CoNiAl2 in P4/mmm by HSE12 → atomic volume 11.4 Å³/atom